DFT results

| crystal | symmetry | case | method | ⟨dNN⟩ [angstrom] | slab thickness d between the centres of the outermost atoms [angstrom] | minimum atomic pair distance r_min [angstrom] |
|---|---|---|---|---|---|---|
| CdKAs | P4/nmm, No. 129 | (1 0 0) face, 9.0-Å-thick slab | HSE06 | 2.937 | 7.051 | 2.629 |